Computed values

With r²SCAN, we obtain for cubic RuAl (Pm-3m, No. 221) (relaxed [100] tensile loading at a fixed hydrostatic pressure of 8 GPa, with the pressurized crystal as the stress and strain reference) a distance between the Ru-Ru neighbours that the load stretches most (at 20% tensile strain) of 3.537 Å. Calculations on hexagonal Ru (P63/mmc, No. 194) (relaxed [0001] tensile loading at a fixed hydrostatic pressure of 4 GPa, with the pressurized crystal as the stress and strain reference) with r²SCAN yield a distance between the Ru-Ru neighbours that the load stretches most (at 0% tensile strain) of 2.631 Å, a distance between the Ru-Ru neighbours that the load stretches most (at 1% tensile strain) of 2.647 Å, a distance between the Ru-Ru neighbours that the load stretches most (at 2.5% tensile strain) of 2.670 Å, a distance between the Ru-Ru neighbours that the load stretches most (at 5% tensile strain) of 2.709 Å and a distance between the Ru-Ru neighbours that the load stretches most (at 7.5% tensile strain) of 2.750 Å.